hcp metallic silver in P63/mmc, No. 194, under +4.5% shear between [0001] and [11-20]
functional: r²SCAN+SOC
electronic DOS in a window of about ±0.2 eV centered on the Fermi energy: 0.267 states/eV per atom
average band velocity magnitude at EF: 14.01 10⁵ m/s
E_strain: 2.444 meV per atom
τ: 1.117 GPa

SnCo2Y in I4/mmm, No. 139, lattice parameters set to YRh2Sn values
functional: r²SCAN
magnetization M: 0.66 μB per atom